Q: What does hybrid DFT (HSE06) give for the (110) surface of MgLaNiAl (space group Cmc21) (11.9 Å film)?
A: The work function is 4.06 eV.

Task: estimate the DFT (PBEsol) result for the (100) facet of Ag8Ge (space group I4/mmm) (12.9 Å thick).
Answer: work function 4.27 eV